Compound	System	Theory	Remark	ΔE_uptake of the ligand [eV]
β-ZrF4(100) bearing one additional ZrF4 unit	reaction Zr* + NMe3(g) → Zr(NMe3)* at the added Zr atom (originally bonded to 6 F), 1.54 nm^2 surface supercell	r2SCAN+rVV10	not checked against measurements	-1.58
fivefold site of CrF3(01-12)	reaction Cr* + F* + SiCl4(g) → CrCl* + SiFCl3(g) at a top Cr atom (originally bonded to 5 F), 1.27 nm^2 surface supercell	HSE06-D3(BJ)//r2SCAN+rVV10	not checked against measurements; a state may be metastable	-0.61